r²SCAN predicts that Sn on Si's site in beta-Si3N4 in P63/m (remark: this charge state isn't settled) has a d_min(Sn–N), q = +1 of 1.95 angstrom and a magnitude of the Sn displacement from its lattice site for defect charge +1 of 0.09 angstrom.